Computed values

Within rVV10, InSbSe3 (space group Cmc21) (+1.5% uniaxial strain along [100]) (remark: without LO-TO splitting) is found to have a highest Γ-point phonon frequency of 202 cm⁻¹.
Within r2SCAN+D3(BJ), trigonal WSSe (space group No. 164) is found to have a cell volume per atom of 19 Å^3/atom.
V4FeW3 (space group Im-3m) was studied in r2SCAN, where its E_form equals 0.0 eV atom⁻¹.
Within HSE06, SrScPt2Zn (space group F222) is found to have an electronic density of states near the Fermi level (within about 0.4 eV) of 0.438 states/eV per atom.